Formula	Case	Theory	Remark	Result
MoCp adsorbed on Mo(110)	-	optB88-vdW//rev-vdW-DF2	the same calculation in rev-vdW-DF2 missed its lab check	formation energy (against Mo(s), CH4(g) and H2(g)) 4.72 eV
CH3C(O)2CHC(CH3)O adsorbed on Ru(10-15)	-	r2SCAN+rVV10//rev-vdW-DF2	the same calculation in rev-vdW-DF2 missed its lab check	formation energy (against CH4(g), H2O(g) and H2(g)) 3.25 eV
N on O's site in amorphous InGaZnO4	at an O site originally bonded to Ga at 1.83 Å, In at 2.11 Å, In at 2.18 Å, In at 2.27 Å, Fermi level at the conduction band minimum, against ½N2 and ½O2	HSE06	a learned potential made the glass; not checked against measurements, and a related check on crystals missed; one site in one model	formation energy (charge +1) 5.69 eV; formation energy (charge -1) 3.86 eV